Computed values

[harmonic phonons in HSE06+D3 (as a correction to r²SCAN+rVV10's)] lead zirconium oxide PbZrO3 (space group P21/c, No. 14), element: Zr (remark: relaxed again to an a axis 7% shorter than its try's): root-mean-square displacement of Zr along one axis at 0 K by HSE06 = 0.0324 Å, root-mean-square displacement of Zr along one axis at 298 K by HSE06 = 0.069 Å